Calculated properties

Crystal & Symmetry & System & Functional & Remark & Calculated largest energy gap near the Fermi level [eV] \\
\hline
NaSr₂O₆Cl & Fm3̄m & V(Na)×, supercell of 40 atoms & GGA-PBEsol & doubtful: the result may have an error that comes from the set-up or the analysis & 1.266 \\